According to mBEEF, AgZn2Ga [P4/mmm] (remark: doubtful) has an avg. Fermi velocity vF of 10.69 10⁵ m/s.
According to GGA-PBEsol, Ce_Nb in rock-salt NbC (1/16 substitution) has an average DOS within approximately ±0.4 eV of the Fermi level of 0.368 states/eV per atom.
At the SevenNet-l3i5 (machine-learned potential) level, Bi_Ga (site 1 of 3) in FeGa [R-3m] (1/13 substitution) shows a substitution energy of 2.31 eV.
At the rev-vdW-DF2 level, the (001) facet of FeAlGe [P4/nmm] (5.5 Å thick layer) shows an E_vac − EF of 4.25 eV.
At the r²SCAN level, the (11-20) facet of InGa4N2As3 [R3m] (7.4 Å thick layer) shows a surface energy σ of -0.03 J/m2.
According to HSE, Ta_Mg in MgSiO3 post-perovskite (1/12 substitution) has a substitution energy of 6.45 eV.
At the r²SCAN level, Ti10CuSb5 [C2] shows a lattice constant a of 11.70 angstrom, a b lattice parameter of 10.47 angstrom and a lattice parameter c of 5.213 angstrom.
At the r²SCAN level, LaYMg5Cd [P4/mmm] shows a density of 3.878 g/cm³, an average nearest-neighbor distance of 3.156 angstrom, a lattice constant a of 5.173 angstrom, a lattice parameter c of 7.389 angstrom, a mean separation ⟨d⟩ between cadmium and its 8 closest neighbors of 3.134 angstrom and a mean separation ⟨d⟩ between magnesium and its 8 closest neighbors of 3.188 angstrom.
According to MACE-MPA-0 (machine-learned potential), N_i^{0} in Ba4In2O [P21/m] (28-atom simulation cell, with respect to the elemental phases) has a ΔEf of -0.30 eV.
At the HSEsol level, Sc3BiN [R-3m] shows a calculated band-gap energy of 0.00 eV.
At the r²SCAN level, the (100) facet of ordered CdS0.2Se0.8 [I-4] (4.8 Å thick layer) shows an E_vac − E_VBM of 6.21 eV.
At the SevenNet-0 (machine-learned potential) level, Ti3Mo3Al2 [R32] shows an arithmetic mean of the Voigt and Reuss shear moduli of 58.09 GPa, a polycrystalline Young's modulus (Hill) of 156.7 GPa, a single-crystal elastic constant C11 of 249.6 GPa, a single-crystal elastic constant C12 of 134.2 GPa, a single-crystal elastic constant C13 of 137.0 GPa and a single-crystal elastic constant C33 of 241.7 GPa.